| Crystal | Symmetry | Case | Theory | Result |
|---|---|---|---|---|
| cubic TaBiBa$_2$O$_6$ | - | external pressure of 10 GPa | r2SCAN | volume per atom 15.0 A^3/atom |
| Rh$_2$FeS$_4$ | P-1, #2 | -1% [001] uniaxial strain | r2SCAN | magnetic moment per atom 0.00 Bohr magnetons per atom |